Calculated properties

rhombohedral Rb₃Tb₃TeS₈ (R3̄m); HSE06 hybrid DFT (remark: 4f levels left out); calculated smallest direct gap: 2.64 eV; bandgap calculated with spin–orbit coupling (SOC): 2.43 eV; calculated direct gap Eg,dir with spin-orbit coupling included: 2.57 eV
tetragonal NaLi₂TaSe₄ (P4̄2m); r2SCAN+rVV10; Li quadrupolar coupling constant CQ (absolute value): 0.046 MHz; highest NQR transition frequency for Li: 0.024 MHz; zz component of the Ta electric-field-gradient tensor in its principal axis system: 3.72 ×10²¹ V/m²; asymmetry parameter η of the Ta EFG tensor: 0.00; Ta quadrupolar coupling constant CQ (absolute value): 285 MHz; highest NQR transition frequency for Ta: 61.1 MHz
monoclinic C₁₆H₁₀N₄ (C2); r2SCAN+rVV10; convex hull distance ΔE_hull: 223 meV/atom; cohesive energy per atom: 5.47 eV per atom; ρ: 1.55 g/cm3
WRh4Pt4 (P1); r2SCAN meta-GGA; perceptual lightness L*: 88; colour parameter a*: 0.00; CIELAB b* (+ yellow, − blue): 1; CIELAB chroma: 1
rhombohedral V₃Cr₃Ga₂ (R32); r2SCAN meta-GGA; magnetic moment per atom: 0.19 μB per atom
Cs3PdF5 (P4/mbm); r2SCAN meta-GGA; electron DOS mass mde: 43 m_e; electron effective density of states (Nc) at room temperature: 7.1e+21 per cm³; splitting between the lowest and second-lowest conduction bands: 0.00 eV; m*_DOS,h: 45 m_e; effective DOS Nv (T = 300 K): 7.6e+21 per cm³; energy separation between the two highest valence bands: 0.00 eV
Nb2Pt3 (Immm); r2SCAN meta-GGA; interband imaginary permittivity ε″ at 3 eV: 23; interband imaginary permittivity ε″ at 5 eV: 13
orthorhombic Ti₂Zn₃Ga₃ (Pmmm); r2SCAN meta-GGA; 450 nm reflectance: 50 %; 550 nm reflectance: 52 %; 633 nm reflectance: 50 %; 650 nm reflectance: 50 %
K4Bi2O5 (P-1); r2SCAN meta-GGA; electron DOS mass mde: 2.2 m_e; electron effective density of states (Nc) at room temperature: 8.2e+19 per cm³; splitting between the lowest and second-lowest conduction bands: 0.18 eV; hole eff. mass: 8.4 m_e; m*_DOS,h: 9.3 m_e; effective DOS Nv (T = 300 K): 7.2e+20 per cm³
orthorhombic Cs₂LiNbTe₄ (Fddd); r2SCAN+rVV10; calculated band gap Eg: 1.27 eV
trigonal LaRhTeO₆ (P3̄1c); r2SCAN shifted to the HSE06 gap; photon energy at which the direct absorption coefficient reaches 1 μm⁻¹: 4.18 eV; calculated absorption edge offset above Eg: 0.07 eV; photon energy at which the direct absorption coefficient reaches 10 μm⁻¹: 4.51 eV; α_dir(589 nm): 0.00 per μm; ideal PCE at 0.5 μm absorber thickness (direct transitions only): 0.0 %
orthorhombic Ca₂Au₃Al₄Si₂ (Cmmm); r2SCAN meta-GGA; bulk modulus: 93 GPa
tetragonal Zr₄Cu (I4/m); r2SCAN meta-GGA; plasma energy ħω_p: 3.47 eV; RMS Fermi velocity: 2.98 ×10⁵ m/s; ρ0λ product: 13.2 ×10⁻¹⁶ Ω m²; smallest principal plasma frequency: 3.20 eV; maximum Drude plasma frequency: 3.95 eV; product of resistivity and electron mean free path along the most favourable axis: 10.7 ×10⁻¹⁶ Ω m²
tetragonal IrPd₂In₄ (I4/mmm); r2SCAN meta-GGA; 450 nm reflectance: 45 %; 550 nm reflectance: 43 %; 633 nm reflectance: 42 %; 650 nm reflectance: 43 %
C11H16N4O5 (P21); r2SCAN+SOC; spin splitting ΔEVB: 0.00 meV; conduction-band spin splitting: 0.00 meV
monoclinic BaPt₄P₆ (C2/c); r2SCAN meta-GGA; volume per atom: 17.7 Å^3/atom